With r2SCAN, we obtain for a Ga atom (neighbours O at 1.89, 1.90, 1.93 and 1.94 Å; H at 1.76 Å; nearest metal Zn at 2.81 Å; 1.76 Å from the defect) at interstitial H (charge -1; as H on metal; nearest metals Ga at 1.8 Å, In at 2.0 Å, Ga at 2.9 Å, In at 2.9 Å and In at 3.0 Å) in amorphous InGaZnO4 (remark: such values missed their lab check; a learned potential made the glass; usually not the lowest form at this charge) a ⁷¹Ga quadrupolar coupling constant C_Q of 17.7 MHz and an electric field gradient asymmetry parameter of 0.52.